First-principles data

A 2D sheet of Ge<sub>2</sub>PBr (space group Pmn2<sub>1</sub>) (2 layers) was studied in DFT (PBE), where its ionization energy equals 5.34 eV.
Within r²SCAN+rVV10, a 2D sheet of BiSbSeTe<sub>2</sub> (space group R3m) (2 layers) (remark: doubtful) is found to have an ionization energy of 5.13 eV.
The (11-20) surface of Cd2HgS2Se (space group P3m1) (4.3 Å film) was studied in DFT (PBE), where its ionization energy equals 5.79 eV.
A 2D sheet of SnGeSe<sub>2</sub> was studied in PBE0@PBE, where its ionization energy equals 5.36 eV.
Within HSE03, a 2D sheet of PtS<sub>2</sub> (space group P-3m1) (2 layers) is found to have an ionization energy of 5.98 eV.
The (11-20) face of PbAl<sub>2</sub>HfO<sub>6</sub> (space group P-3m1) (7.0 Å film) was studied in DFT (PBE), where its ionization energy equals 4.67 eV.
The (10-10) surface of wurtzite ZnTe (space group P63mc) (3.7 Å film) was studied in HSE06@PBE, where its ionization energy equals 5.84 eV. Measurements on ZnTe (cubic) find an ionisation energy of 5.76 eV (298 K, photoelectric threshold).
A 2D sheet of InGaSSe (space group R3m) (2 layers) was studied in PBE+D3(BJ) (remark: doubtful), where its ionization energy equals 5.87 eV.